Computed values

Compound  Space group  System  Theory  Remark  Formation energy [eV]
Zn₆Se₅Te  Cm, #8  V_Zn× defect (site 5 of 6), 36 atoms per supercell, pure elements as reference  r²SCAN  -  3.36
La₅Pb₃S  P6₃/mcm, #193  Sᵢ× defect, 36 atoms per supercell, pure elements as reference  r²SCAN+rVV10+SOC  doubtful: it includes the strain energy of another functional's geometry  -2.40
Pd₁₄CuBi  Amm2, #38  Cu_Pd× defect (site 2 of 7), 32 atoms per supercell, pure elements as reference  MACE-MPA-0 (machine-learned potential)  -  -0.23
Mg2CuTeO6  P1  neutral O vacancy (site 6 of 6), 30-atom cell, from the pure elements  r²SCAN  -  3.46
α-boron trioxide  -  V_O× defect (site 2 of 2), boron-rich, 45 atoms/cell  PBEsol  -  1.76
MgCu₆Si₂  P4/mmm, #123  V_Si× defect, 36 atoms per supercell, pure elements as reference  rev-vdW-DF2  doubtful: it includes the strain energy of another functional's geometry  0.53
zinc-blende InAs  F-43m  neutral As vacancy, 32-atom cell, In-rich  PET-OMat-S+D3(BJ) (machine-learned potential)  -  1.86
Ga₃Al₃P₄As₂  Cm, #8  V_Ga× defect (site 3 of 3), 36 atoms per supercell, pure elements as reference  optB88-vdW  doubtful: it includes the strain energy of another functional's geometry  3.60
LaAuIn₅  P4/mmm, #123  La_Au× defect, 28 atoms per supercell, pure elements as reference  r²SCAN  -  2.64
Zr2PdAu  P4/mmm  neutral Au-on-Pd antisite, 32-atom cell, from the pure elements  PBEsol  -  0.16
Pb₂CdSeTe₂  C2/m, #12  V_Cd× defect (next to 6 Te), 36 atoms per supercell, pure elements as reference  r²SCAN  doubtful: the cells may differ in a second way, such as a distortion that only some of them made, so their differences needn't come from the stated change  1.75
MgZn₃Sn₂O₈  Imm2, #44  V_O× defect (next to 1 Sn and 3 Zn), 28 atoms per supercell, pure elements as reference  HSE06  doubtful: it includes the strain energy of another functional's geometry  4.13
In₂TeSe  R3̄m, #166  Te_In× defect, 28 atoms per supercell, pure elements as reference  PET-MAD-S 1.6 (machine-learned potential)  -  1.23
lanthanum scandate (LaScO₃)  P6̄m2, #187  Sc_La× defect, 45 atoms per supercell, pure elements as reference  LDA  doubtful: it includes the strain energy of another functional's geometry  -0.23
Rb₂NaLiTe₂  P4̄m2, #115  V_Te× defect, 24 atoms per supercell, pure elements as reference  HSE06  doubtful: it includes the strain energy of another functional's geometry  4.06
Ba₂In₃Ga₄Sn  P4̄m2, #115  V_Ga× defect (site 3 of 3), 30 atoms per supercell, pure elements as reference  PBEsol  -  0.61
HfMnIr2  Pmmm  neutral Hf vacancy, 32-atom cell, from the pure elements  PBEsol  -  4.77
TiNb₂Sn  P4₂/mmc, #131  V_Ti× defect, 32 atoms per supercell, pure elements as reference  r²SCAN+SOC  doubtful: it includes the strain energy of another functional's geometry  2.11
YAg9Bi2  P-1  neutral Ag vacancy (site 3 of 3), 36-atom cell, from the pure elements  PBEsol  -  0.73
BaAuAl₆  P4/mmm, #123  Ba_Al× defect (5-fold site), 32 atoms per supercell, pure elements as reference  WC  doubtful: it includes the strain energy of another functional's geometry  1.36
AgCu₅P  P4/mmm, #123  Ag_Cu× defect (12-fold site), 28 atoms per supercell, pure elements as reference  HSE06  doubtful: it includes the strain energy of another functional's geometry  0.22
MoSTe  P3m1  neutral H interstitial, 36-atom cell, from the pure elements  SevenNet-l3i5 (machine-learned potential)  doubtful: it includes the strain energy of another functional's geometry  1.53
Ti2Mo2N3  I4/mmm  neutral N vacancy (next to 2 Mo and 4 Ti), 35-atom cell, from the pure elements  r²SCAN  -  2.68
Rb₂SiAs₂  Ibam, #72  V_Si× defect, 30 atoms per supercell, pure elements as reference  HSE06  -  2.91